Calculated properties

PtAg<sub>2</sub>CuIn<sub>2</sub> (P3m1)
functional: SevenNet-0 (machine-learned potential)
frequency of the lowest Γ-point optical mode (negative values denote imaginary frequencies): 31.20 cm^-1

ZrNbSi<sub>2</sub>As<sub>2</sub> (P4mm)
functional: DFT (PBEsol)
frequency of the lowest Γ-point optical mode (negative values denote imaginary frequencies): 110.7 cm^-1

CuInBr<sub>4</sub> (I-4)
functional: DFT (PBEsol)
frequency of the lowest Γ-point optical mode (negative values denote imaginary frequencies): 37.69 cm^-1

TiNiCo<sub>2</sub> (P4/mmm)
functional: SevenNet-l3i5 (machine-learned potential)
remark: doubtful: it relaxed to a cell whose proportions differ from the given one's by over 8%
frequency of the lowest Γ-point optical mode (negative values denote imaginary frequencies): 117.7 cm^-1